Simulation summary

Q: What does r²SCAN give for FeBaSeO6 (P312, No. 149)?
A: The bulk modulus is 115 GPa.